Simulation summary

At the DFT (r2SCAN) level, AsVO<sub>4</sub> (space group I4<sub>1</sub>/amd) shows a hole mass (harmonic mean over directions) of 0.516 m_e. According to DFT (LDA), MgAg<sub>2</sub>SiS<sub>4</sub> (space group P-42m) has a mean electron mass of 0.34 m_e. According to Stillinger-Weber (force field), CdHgZn6S8 (space group P3m1) (remark: without LO-TO splitting) has a top optical phonon of 461 cm-1. According to DFT (r2SCAN), ZrRhPdAu (space group Pmmm) has a volume of 16.3 Å³/atom. At the DFT (PBEsol) level, In<sub>2</sub>S<sub>3</sub> (space group C2/c) shows a lowest optical phonon at the zone centre (negative if imaginary) of -45.13 cm⁻¹. According to DFT (r2SCAN), KAgF2 (space group R-3m) has an energy of formation of -1.99 eV/atom. At the PBEsol+D3(BJ) level, AgLaZnIn<sub>2</sub> (space group I-4m2) shows an energy of formation of -0.33 eV/atom. At the M06-SX level, BSi2P (space group I-42d) (at 4 GPa) shows a computed band gap of 0.83 eV.